Simulation summary

crystal	symmetry	system	functional	remark	result	experiment
Zr4Al2CN	P-3m1, trigonal	neutral carbon-on-nitrogen antisite (C_N), 32-atom supercell	GGA-PBEsol	-	average outward movement of the atoms coordinating the defect site 0.012 Å; maximum host-atom displacement 0.024 Å	-
CSi4	C2/m	P substituting for Si (site 1 of 4), 12.5% P	GGA-PBE	-	lattice constant a 7.112 Å; cell length b 2.542 Å; c-axis lattice parameter 16.07 Å; average distance from the impurity site to its closest neighbour 1.825 Å; ΔV_atom/V_atom 1.190 %	-
Hf2Ge	I4/mcm	neutral Ge vacancy, under -2% of biaxial strain in the (001) plane, 24-atom cell	GGA-PBE	-	density of states within about 0.4 eV of the Fermi energy 0.561 states/eV per atom	-
Zr3CN2	Immm, orthorhombic	(010) surface, 4.6 Å thin film	GGA-PBE	-	mean nearest-neighbour (NN) spacing 2.224 Å; slab thickness between the outermost nuclei 2.386 Å; smallest interatomic separation 2.214 Å	-
KBa3Ru2O9	P63/mmc, hexagonal	neutral missing ruthenium atom (v_Ru), 30-atom supercell	GGA-PBE	-	average outward movement of the atoms coordinating the defect site 0.337 Å; maximum host-atom displacement 0.516 Å	-
HfZr2CN2	P3m1, trigonal	neutral hafnium-on-zirconium antisite (Hf_Zr) (next to 6 N), 24 atoms per supercell, pure elements as reference	r²SCAN	-	ΔE_f -0.1 eV	-
alpha-quartz SiO2	P3221, trigonal	-	GGA-PBE	-	enthalpy of formation -2.8 eV/atom	formation enthalpy = -910.94 kJ/mol (alpha, 298 K)
GdFeO3-type BaZrS3	-	(100) surface, 3.5 Å thin film	r²SCAN	-	E_vac − E_VBM 5.0 eV	-
IrCoCuAl3	P4mm, tetragonal	neutral cobalt-on-aluminum antisite (Co_Al) (next to 6 Al, 4 Co and 4 Ir), 24 atoms per supercell, pure elements as reference	GGA-PBEsol	-	ΔE_f 2.0 eV	-
GeSiN2O	Cm, monoclinic	carbon substitutional on nitrogen (C_N) (next to 2 Ge and 1 Si), 1-in-12 replacement	HSE06@PBE	doubtful	calculated widest band gap in the vicinity of the Fermi level 2.727 eV	-
CoNiSi4	R-3m, rhombohedral	-	GGA-PBEsol	-	density of states within about 0.4 eV of the Fermi energy 0.200 states/eV per atom	-
VNbO4	Imm2, orthorhombic	-	optB88-vdW	doubtful: it includes the strain energy of another functional's geometry	enthalpy of formation -2.7 eV/atom	-
MgSe2O5	Pbcn, orthorhombic	indium substitutional on selenium (In_Se), 1-in-8 replacement	GGA-PBEsol	-	ΔE_sub 0.8 eV	-
Sn2GeSiO8	P2, monoclinic	neutral tin-on-germanium antisite (Sn_Ge), 48-atom supercell	HSE06@PBE	-	calculated widest band gap in the vicinity of the Fermi level 4.122 eV; calculated HOMO-LUMO gap 4.122 eV	-
ordered PbS0.4Se0.6	C2/m, monoclinic	neutral missing selenium atom (v_Se) (site 2 of 2), 30-atom supercell	HSE06@PBE	-	calculated HOMO-LUMO gap 0.605 eV	-
Zn3In2O6	R3m, rhombohedral	-	PBEsol+D3	-	calculated widest band gap in the vicinity of the Fermi level 0.558 eV; calculated HOMO-LUMO gap 0.558 eV	Zn3In2O6 (lamellar, wurtzite-type ZnO slabs interspersed with InO3 lamella, R-3m): band gap = 2.6 eV
hexagonal WN	P-6m2, hexagonal	antimony substitutional on tungsten (Sb_W), doped with 12.5% antimony	optB88-vdW	-	density of states within about 0.4 eV of the Fermi energy 0.237 states/eV per atom	-
Fe	Fm-3m, cubic	neutral hydrogen interstitial defect (H_i), 27 atoms per supercell, pure elements as reference	GGA-PBEsol	doubtful	ΔE_f -0.1 eV	-
MgTa2O6	P42/mnm	(001) surface, 13.8 Å film	GGA-PBEsol	-	EA 4.8 eV	-
anti-CdCl2-type Cs2O	-	(11-20) surface, 8.2 Å thin film	LDA	-	EA 1.7 eV	Cs2O (R-3m): electron affinity = 0.6 eV (n-type)
In2GaAlAs4	R3m, rhombohedral	neutral missing arsenic atom (v_As) (next to 1 Ga and 3 In), 32 atoms per supercell, pure elements as reference	GGA-PBEsol	doubtful	ΔE_f 2.2 eV	-
LiAgGa2Te4	I-4, tetragonal	-	GGA-PBEsol	-	maximum zone-centre vibrational frequency of the computational cell 333.1 cm-1; alloy formation enthalpy from the I-42d parent compounds AgGaTe2 and LiGaTe2 0.010 meV/atom	-
SrZn2N2	P-3m1	(11-20) surface, 5.4 Å film	r²SCAN	-	EA 3.1 eV	-
CaFe2PAs	I4mm	(100) surface, 5.8 Å film	PET-OMat-S (machine-learned potential)	-	surface energy per unit area 1.4 J m-2	-
NaHS	-	(100) film, about 11 Å thick (on the ordered crystal's own axes)	GGA-PBEsol	-	lattice constant a 4.492 Å; cell length b 5.857 Å; distance between the outermost atomic planes 9.391 Å	-
P-AuBr	-	(001) biaxial strain, ε_∥ = +1.2%	PBE0	-	calculated widest band gap in the vicinity of the Fermi level 3.365 eV; calculated HOMO-LUMO gap 3.365 eV	-
WMoSeTe3	P3m1, trigonal	-	LDA	-	calculated widest band gap in the vicinity of the Fermi level 0.620 eV; calculated HOMO-LUMO gap 0.620 eV	-
SnPS3	R-3, rhombohedral	-	rev-vdW-DF2	-	lattice constant a 6.598 Å; c-axis lattice parameter 19.11 Å; mass density 3.401 g/cm^3; mean nearest-neighbour (NN) spacing 2.227 Å; average interlayer distance d 6.370 Å	SnPS3 (monoclinic, second modification): density = 3.6 g/cm³
NbW3S7Se	P3m1, trigonal	neutral sulfur-on-tungsten antisite (S_W) (site 3 of 3), 36 atoms per supercell, pure elements as reference	optB88-vdW	doubtful: it includes the strain energy of another functional's geometry	ΔE_f 5.2 eV	-
MgY2C2	P-6m2	(11-20) surface, 5.6 Å film	GGA-PBEsol	-	work function φ 3.3 eV	-
NbSiC2	P63mc	-	r2SCAN+D3(BJ)-ATM	-	density of states within about 0.4 eV of the Fermi energy 0.383 states/eV per atom	-
L12 Au3Ni	Pm-3m, cubic	(111) surface, 9.2 Å thin film	GGA-PBEsol	-	mean nearest-neighbour (NN) spacing 2.732 Å; slab thickness between the outermost nuclei 6.963 Å; smallest interatomic separation 2.682 Å	-